DFT results

## Pt2NiGa (I4/mmm)
r²SCAN results
G-modulus: 76.2 GPa
elastic modulus: 205 GPa

## Ti2TcNi (Fm-3m)
r²SCAN results
max. atomic moment: 0.41 μ_B
magnetization: 0.00 T
absolute DOS spin polarization at E_F: 0.0 %
ferromagnetic stabilization energy relative to the lowest competing magnetic order: -5 meV per magnetic atom